Simulation summary

Q: What does DFT-r2SCAN give for orthorhombic Zn5Au6Pd (Cmmm)?
A: The reflectance (450 nm) is 59 %, the reflectance (550 nm) is 62 %, the reflectance (633 nm) is 73 % and the reflectance (650 nm) is 76 %.

Q: What does DFT-HSE06 give for K2NaP (P63/mmc)?
A: The computed least direct gap is 1.03 eV and the computed band gap with spin-orbit coupling is 1.01 eV.

Q: What does r²SCAN+U give for monoclinic MnPO4F (P21/c)?
A: The hole mass (at 13° from a) is 5.8 m_e, the hole mass (along b) is 8.2 m_e and the hole mass (at 13° from the normal to the ab plane) is 18 m_e.

Q: What does DFT-r2SCAN give for cubic IrNiB (F-43m)?
A: The colour CIELAB (L*) is 85, the colour CIELAB (a*) is -1, the colour CIELAB (b*) is 12 and the colour CIELAB (C*) is 12.

Q: What does r²SCAN+U give for triclinic CoCu2F6 (P-1)?
A: The mean Bader basin volume (Cu) is 9.5 Å³, the mean Bader basin volume (Co) is 9.3 Å³ and the mean Bader basin volume (F) is 12.8 Å³.

Q: What does DFT-HSE06 give for C12H12I3N2Sb (P-1)?
A: The computed least direct gap is 2.92 eV, the computed band gap with spin-orbit coupling is 2.79 eV and the computed least direct gap with spin-orbit coupling is 2.79 eV.

Q: What does DFT-r2SCAN give for BiMg2O2(PO4) (Pnma)?
A: The elastic constant (C44) is 54.8 GPa, the elastic constant (C55) is 40.3 GPa and the elastic constant (C66) is 33.4 GPa.

Q: What does r²SCAN+rVV10 shifted to the HSE06 gap give for trigonal IrSe2F (P3m1)?
A: The refractive index at 589 nm (across c) is 3.90 and the refractive index at 589 nm (along c) is 2.84.